Simulation summary

* Zr7Ba6CsO21 in P63/mmc: r²SCAN heat of formation -3.4 eV per atom
* HfSrBaGeO6 in F-43m: r²SCAN heat of formation -3.0 eV per atom
* AgBe2GaTe4 in I-42m: HSE06+D3 heat of formation -0.3 eV per atom
* Ca2LiICl3F in P-1: r2SCAN+rVV10 heat of formation -2.6 eV per atom